{"formula": "SrCaZnS3", "sg": "Cmcm, #63", "case": "lattice fixed to that of BaCaZnS3", "xc": "hybrid DFT (HSE06)", "calculated band gap [eV]": 3.4}
{"formula": "α-MoCl4", "sg": "C2/m", "case": "on the lattice of NbCl4", "xc": "rev-vdW-DF2", "calculated band gap [eV]": 0.0}
{"formula": "In2Al4P5Sb", "sg": "P3m1, #156", "case": "under biaxial strain of +1% in the (10-10) plane", "xc": "DFT (r2SCAN)", "calculated smallest valence-to-conduction band gap at the same k-point [eV]": 0.831}
{"formula": "ScMnAu2", "sg": "P4/mmm, #123", "case": "lattice fixed to that of ScMnPt2", "xc": "PBEsol+SOC", "DOS within ~0.2 eV of EF [states/eV per atom]": 0.837, "max. atomic spin moment ms [μB]": 2.824, "magnitude of the largest atomic orbital magnetic moment [μB]": 0.031}
{"formula": "Rb2TeCl4Br2", "sg": "I4/mmm, #139", "xc": "OFR2", "reciprocal of the direction-averaged inverse hole effective mass [m0]": 1.276}
{"formula": "Nb3Co2Rh", "sg": "Cm, #8", "case": "under 12 GPa", "xc": "DFT-PBEsol", "calculated band gap [eV]": 0.0}
{"formula": "CGa4Br6O", "sg": "R3m, #160", "case": "under 1 GPa", "xc": "HSE06+D3", "cell length a [Å]": 12.55, "c lattice constant [Å]": 7.408, "volumetric mass density [g/cm³]": 3.879, "⟨dNN⟩ [Å]": 2.100, "average distance from the Br site to its first coordination shell [Å]": 2.323}
{"formula": "Cu2HgSnSSe3", "sg": "Cm, #8", "case": "uniaxially strained by -0.5% along [001]", "xc": "DFT-PBEsol", "E_strain [meV atom⁻¹]": 0.126, "stress along the uniaxial loading direction (positive for tension) [GPa]": -0.308}
{"formula": "InGa4Al2N7", "sg": "R3m", "xc": "DFT-PBEsol", "average volume per atom [Å^3/atom]": 12}
{"formula": "Ti4O5", "sg": "I4/m, #87", "xc": "hybrid DFT (HSE06)", "DOS within ~0.2 eV of EF [states/eV per atom]": 0.278}
{"formula": "ZrTiCo2", "sg": "Fm-3m", "xc": "PET-OMat-S (machine-learned potential)", "longitudinal wave velocity of the polycrystalline aggregate [km/s]": 5.341, "vt (polycrystal) [km/s]": 2.678, "elastic Debye temperature θD [K]": 364.0}
{"formula": "Cd4SSe2Te", "sg": "P2/m, #10", "xc": "DFT (LDA)", "remark": "doubtful: it includes the strain energy of another functional's geometry", "formation enthalpy [eV/atom]": -0.4}
{"formula": "Mg2Zr2Mn", "sg": "I4/mmm, #139", "case": "uniaxially strained by -2% along [110]", "xc": "DFT (r2SCAN)", "DOS within ~0.2 eV of EF [states/eV per atom]": 0.674}
{"formula": "Sc2Pd3Ag", "sg": "P4mm, #99", "xc": "hybrid DFT (HSE06)", "calculated band gap [eV]": 0.0}
{"formula": "Pt3Ag5", "sg": "Cmmm, #65", "case": "sheared by +4.5% between the [100] and [010] axes", "xc": "hybrid DFT (HSE06)", "calculated band gap [eV]": 0.0}
{"formula": "Ca2Ta2O7", "sg": "Fd-3m", "case": "+2% biaxial strain in the (001) plane, other dimensions held", "xc": "DFT-PBEsol", "reciprocal of the direction-averaged inverse hole effective mass [m0]": 1.642, "E_strain [meV atom⁻¹]": 10.79, "⟨σ∥⟩ (tension positive) [GPa]": 6.875}
{"formula": "C6H6IP", "sg": "P21/m, #11", "xc": "rVV10", "reciprocal of the direction-averaged inverse hole effective mass [m0]": 2.693}
{"formula": "Co2NiPd", "sg": "P4/nmm, #129", "xc": "DFT-PBEsol", "average volume per atom [Å^3/atom]": 12}
{"formula": "MnV5B8", "sg": "C2, #5", "case": "under biaxial strain of -1.5% in the (100) plane, other dimensions fixed", "xc": "hybrid DFT (HSE06)", "calculated band gap [eV]": 0.0}
{"formula": "Mg2AgO6I", "sg": "R3, #146", "xc": "DFT (r2SCAN)", "cell length a [Å]": 5.370, "c lattice constant [Å]": 13.44, "volumetric mass density [g/cm³]": 5.630, "⟨dNN⟩ [Å]": 1.960}
{"formula": "V5Pd", "sg": "C2/m, #12", "case": "under biaxial strain of -1.5% in the (001) plane", "xc": "DFT (r2SCAN)", "d_max from Pd to its first coordination shell [Å]": 2.999, "perpendicular strain ε⊥ along the (001) normal [%]": 1.448}
{"formula": "In7Te", "sg": "Fm-3m, #225", "case": "uniaxially strained by +0.75% along [110]", "xc": "DFT (r2SCAN)", "remark": "doubtful: the k-mesh, or the interpolation on it, may be too coarse", "DOS within ~0.2 eV of EF [states/eV per atom]": 0.350, "E_strain [meV atom⁻¹]": 0.055, "stress along the uniaxial loading direction (positive for tension) [GPa]": 0.194}
{"formula": "Ir2HgGa", "sg": "Fm-3m, #225", "xc": "DFT-PBEsol", "remark": "doubtful", "power reflection coefficient at 589 nm [%]": 48.57, "n(589 nm)": 2.937, "Im(ñ) at 589 nm": 2.710}
{"formula": "aluminium arsenate", "sg": "C2221, #20", "xc": "DFT-PBEsol", "electron band mass [m0]": 0.55}
{"formula": "TaMoW4", "sg": "C2/m", "xc": "WC", "DOS within ~0.2 eV of EF [states/eV per atom]": 0.418}
{"formula": "Ba2Ni2Al", "sg": "Immm", "case": "on the lattice of Ca2Ni2Al", "xc": "DFT (r2SCAN)", "DOS within ~0.2 eV of EF [states/eV per atom]": 0.650}
{"formula": "LaW2SiGeC", "sg": "P4mm, #99", "xc": "DFT (r2SCAN)", "elastic modulus C33 [GPa]": 285.8, "elastic modulus C44 [GPa]": 94.30, "ν_VRH": 0.234, "longitudinal wave velocity of the polycrystalline aggregate [km/s]": 5.702, "vt (polycrystal) [km/s]": 3.359, "elastic Debye temperature θD [K]": 433.8}
{"formula": "EuCu4Sn2", "sg": "I4/mcm, #140", "xc": "DFT-PBEsol", "incompressibility [GPa]": 95}
{"formula": "Mg2Pb2SbPAs2", "sg": "P1, #1", "xc": "DFT (r2SCAN)", "average volume per atom [Å^3/atom]": 30}
{"formula": "XA-type Fe2CoSi", "case": "under biaxial strain of +1% in the (001) plane", "xc": "GAM", "DOS within ~0.2 eV of EF [states/eV per atom]": 0.695, "avg. Fermi velocity vF [10⁵ m/s]": 3.592, "degree of spin polarisation around EF [%]": -39.97, "max. atomic spin moment ms [μB]": 2.809, "E_strain [meV atom⁻¹]": 1.530, "⟨σ∥⟩ (tension positive) [GPa]": 2.641}
{"formula": "MnAu2Ag6", "sg": "P-1, #2", "case": "uniaxial [100] strain of +2%, laterally clamped", "xc": "DFT-PBEsol", "calculated band gap [eV]": 0.0}
{"formula": "Lu3AlO6", "sg": "Cmc21, #36", "case": "under biaxial strain of +2.4% in the (100) plane", "xc": "hybrid DFT (HSE06)", "calculated smallest valence-to-conduction band gap at the same k-point [eV]": 5.797, "E_strain [meV atom⁻¹]": 14.33, "⟨σ∥⟩ (tension positive) [GPa]": 7.677}